Computed values

| Compound | Space group | System | Theory | Remark | Result |
|---|---|---|---|---|---|
| hydrogen-terminated silicon (100)-(2×1) with singly capped dimer atoms and 1.7 × 10¹⁴ cm⁻² of iodine in place of hydrogen | - | recoil ejection of SiI from the surface, whole SiI group kicked along the outward surface normal, 3 Si–Si bonds to the surface, group's Si atom 2.28 Å below the topmost atom, 1.18 nm² cell, 0 K | r2SCAN | on a coarse k-mesh that may miss the band edges | computed electronic band gap of the surface slab before the recoil impulse 1.69 eV |
| gas-phase oxidative addition of HBr to Ni(CO)3 to form NiHBr(CO)3 | - | - | CCSD(T)//ωB97X-D3(BJ) | the same calculation in ωB97M-V missed its lab check on transition metals' reaction enthalpies; a large T1 diagnostic | enthalpy of reaction at 298 K -18.7 kJ/mol |
| tungsten-doped α-Ga2O3 (R-3c), 6.25% Ga-site substitution, 2.6×10²¹ cm⁻³ | - | non-SOC calculation, ordered array of neutral impurities, host at its undoped r2SCAN lattice constants | LAK on r2SCAN geometries | not checked against measurements; one dopant per cell can't show mixed charge states | free carriers per dopant in the host bands 0.00 |
| glassy SrTiO3 | - | reaction Ti-O + H2 → Ti-H + H-O of one molecule with one Ti-O bond, at one 1.98 Å bond of the attacked TiO5 unit, selected for low transition-state energy, the leaving O bound to 3 Ti and 1 Sr at 96°, 107° and 156° from the bond | transition-state theory on r2SCAN+rVV10 | not checked against measurements; a learned potential made the glass; other bonds change too; reducing the cations instead may be far more favourable; includes the molecule's move from another atom, where it may react more easily; the attacked bond doesn't fully break; no tunnelling or back reaction | decadic logarithm of the kinetic prefactor in s⁻¹ with the zero-point vibrational term at 25 °C 14.0; decadic logarithm of the kinetic prefactor in s⁻¹ with the zero-point vibrational term at 400 °C 13.2; decadic logarithm of the kinetic prefactor in s⁻¹ with the zero-point vibrational term at 900 °C 13.0 |
| amorphous 2:1:3 indium-gallium-zinc oxide | - | O atom (bonded to 2 Ga and 2 Zn; 3.79 Å from the defect) at interstitial H (charge +1; as a hydroxyl; nearest metals Ga at 2.2 Å, Zn at 2.4 Å, Zn at 2.6 Å, Ga at 2.9 Å and In at 2.9 Å) | LAK on r2SCAN geometries | such values missed their lab check; a learned potential made the glass | ¹⁷O NMR quadrupolar coupling parameter C_Q -1.63 MHz |
| HfO2 | Pca21 | C on O's site next to Mg on Hf's site, charge +2, at a 3-fold site of O, C1 symmetry, local vibrational mode: the highest of 3, mainly a stretch of O-C | RPBE at r2SCAN's lattice | its lab check passed, but had no case like this | harmonic vibrational wavenumber 1278 cm⁻¹ |
| TiSi2 | Fddd | randomly placed Nb atoms on Ti sites, defect-to-lattice-site ratio 6.2:100, corresponding to 19% of the titanium positions | PBEsol | - | atomic RMSD from ideal lattice sites 0.02 Å; largest principal strain against the perfect crystal at equal volume, in any cell, uncertain by up to 2 points 0.1 % |
| oxygen-vacancy–nitrogen complex near the interface of amorphous-Al2O3-capped monolayer MoS2 | - | 1.5 angstroms inside the Al2O3 (amorphous) from interface 1 | TASK | one site in one model; the same calculation in HSE06 missed its lab check | ε(0/-1) − E_VBM (monolayer MoS2) 1.76 eV |